Calculated properties

| compound | space group | theory | largest longitudinal e [C/m²] | largest longitudinal d [pC/N] | largest shear d [pC/N] | size of hydrostatic d [pC/N] | largest longitudinal g [mV m/N] | largest thickness coupling k2 [%] |
|---|---|---|---|---|---|---|---|---|
| Rb₂SnO₂ | P2₁2₁2₁ | DFT (r2SCAN) | 0.08 | 3.5 | 9.3 | 0.0 | 46.3 | 0.2 |
| MgTiIrGa | F4̄3m | DFT (r2SCAN) | 0.69 | 2.9 | 5.1 | 0.0 | 9.3 | 0.5 |